Computed values

optB88-vdW//rev-vdW-DF2 predicts that the dissociation of adsorbed Al(CH3)ClI into adsorbed Al(CH3)I and Cl on the Al/Sc-terminated Al3Sc(111) surface (remark: this method puts whole depositions too far uphill) has a reaction energy relative to isolated adsorbed species, without coadsorbate interactions of 0.02 eV.
r2SCAN with spin–orbit coupling + Boltzmann transport with a constant mean free path gives Ge1 Hf1 Ir1 [Pnma, #62] (structure optimized with r2SCAN, axes chosen so that c > a > b) (remark: not checked against measurements) an orbital contribution to the transverse MR ratio (3-axis avg., B·λ = 100 T·nm) of 1.3 %, an orbital contribution to the transverse MR ratio (3-axis avg., B·λ = 1000 T·nm) of 45 %, a longitudinal orbital MR ratio [ρ(B) − ρ(0)]/ρ(0) at Bℓ = 100 T nm, three-axis mean of 0.53 % and a longitudinal orbital MR ratio [ρ(B) − ρ(0)]/ρ(0) at Bℓ = 1000 T nm, three-axis mean of 13 %.